Calculated properties

HSE06 predicts that Mg2AlSbN4 (Pmn21) (+1.5% uniaxial strain along [001]) has a volume per atom of 13 A^3/atom.

MS-B86bl gives CaMnPH (P63mc) (remark: not the ground state; doubtful: it relaxed to a cell whose proportions differ from the given one's by over 8%) a net magnetization of 1.2 μB/atom.

r2SCAN+D3(BJ) gives Pd$_3$Ta$_2$S$_8$ (No. 164) a theoretical minimum direct band gap of 1.506 eV.

PET-OMat-S (machine-learned potential) predicts that Mn$_3$Co$_2$Pt$_3$Ni$_4$ (No. 10) has a G$_{Hill}$ of 83.45 GPa, an E$_{VRH}$ of 218.1 GPa, a ν$_H$ of 0.307, a polycrystalline longitudinal sound velocity of 5.001 km s⁻¹, an aggregate shear-wave velocity V$_S$ of 2.640 km s⁻¹ and a θ$_D$ from the mean sound velocity of 376.2 K.